DFT results

HISS predicts that a V_O–2F complex near the Al$_{2}$O$_{3}$/As-terminated GaAs(001) interface (1.8 Å from the upper As-terminated (001) face of GaAs, interface 1, into amorphous Al$_{2}$O$_{3}$) (remark: one site in one model; shallow levels aren't counted) has a charge state stable throughout the band gap of GaAs of 0.00 e.